{"compound": "(-111) surface of monoclinic HfO2, originally clean, then dosed with 3.1 HCl per nm²", "system": "recoil ejection of HfCl from the surface, 25.35 eV recoil of HfCl as a whole along the outward surface normal, 5 Hf-O bonds to the surface, Hf 2.47 Å below the highest atom, 1.31 nm² cell, 0 K, single trajectory, departing fragment = kicked atoms plus any ligands still attached, minus any atoms that broke away", "method": "r2SCAN molecular dynamics", "departing fragment's kinetic energy normal to the surface at 11.8 fs [eV]": 23.65, "departing fragment's kinetic energy normal to the surface at 22.3 fs [eV]": 20.95, "departing fragment's kinetic energy normal to the surface at 34.3 fs [eV]": 17.55, "departing fragment's kinetic energy normal to the surface at 47.8 fs [eV]": 13.84, "departing fragment's kinetic energy normal to the surface at 62.8 fs [eV]": 10.30, "departing fragment's kinetic energy normal to the surface at 80.8 fs [eV]": 7.95}
{"compound": "gas-phase protonolysis of CpRh(butadiene) by HCl, giving Rh(CH2CHCHCH2)Cl and CpH", "method": "ωB97M-V//ωB97X-D3(BJ)", "κ_Eck at 100 °C for the highest-lying TS": 1, "κ_Eck at 200 °C for the highest-lying TS": 1, "κ_Eck at 300 °C for the highest-lying TS": 1, "κ_Eck at 400 °C for the highest-lying TS": 1}
{"compound": "hafnium nitride", "space_group": "#225", "system": "niobium impurity atoms dissolved, element-rich limits at μi = μi(pure element) or where a vacancy formation energy reaches zero, other compounds neglected", "method": "r²SCAN", "remark": "not checked against measurements", "equilibrium activation energy for diffusion by the interstitial mechanism, relative to its most stable site (Hf-rich limit) [eV]": 12.06, "equilibrium activation energy for diffusion by the interstitial mechanism, relative to its most stable site (N-rich limit) [eV]": 12.94}
{"compound": "clean β-Si3N4(0001) surface", "system": "O atom (in C3H7O; bonded to C, and to Si of the surface) of reacted iPrOH (split into C3H7O (on Si) and H (on N)), adsorbed at a surface density of 0.67 × 10¹⁴ per cm²", "method": "PBEsol ΔSCF on r2SCAN+rVV10 geometries", "remark": "not checked against measurements; the surface is metastable, as it has a lower form; other products may be lower", "O 1s CLS relative to the O bonded to H and C in gas-phase isopropanol (iPrOH) [eV]": -1.46}